1. F/AlN(0001) at θ = 0.75 F per surface Al, surface F atom (bonded to Al; level with the adsorbate-free surface's top heavy atom; one of 2 alike) beside reacted SiH2Cl2 (split into ClH2Si (on Al and F) and Cl (on Al)), adsorbate coverage of 1.00 per nm²: r²SCAN on r²SCAN+rVV10 geometries (remark: the slab has an unscreened polarization field; other products may be lower) ground-state Bader charge of F -0.85 e, Bader charge on core-ionised F, counting the hole's positive charge -0.01 e, range of initial-state F 1s core-level shifts among like atoms (max − min) 0.13 eV
2. hydroxylated monoclinic HfO2(001) surface (7.6 bridging OH/nm²), F atom (bonded to B; accepting an H bond from O; one of 2 alike) of intact adsorbed BF3, adsorbate coverage of 0.95 per nm²: r²SCAN on r²SCAN+rVV10 geometries ground-state Bader charge of F -0.84 e, Bader charge on core-ionised F, counting the hole's positive charge -0.01 e, extra electrons in the adsorbate's Bader volumes with the core hole relative to the ground state (overestimate of charge transfer) 0.13, range of initial-state F 1s core-level shifts among like atoms (max − min) 0.25 eV